| formula | system | functional | remark | cross-section for nuclear stopping at an energy of 333 eV [eV Å²] | cross-section for nuclear stopping at an energy of 998 eV [eV Å²] | cross-section for nuclear stopping at an energy of 3328 eV [eV Å²] | cross-section for nuclear stopping at an energy of 9984 eV [eV Å²] |
|---|---|---|---|---|---|---|---|
| pair of neutral Si and Zn atoms in vacuum | lowest state found, repulsive part of V(R), classical collision of moving Zn with stationary Si, lab-frame projectile energy | scalar-relativistic r2SCAN | not checked against measurements | 417 | 746 | 1260 | 1750 |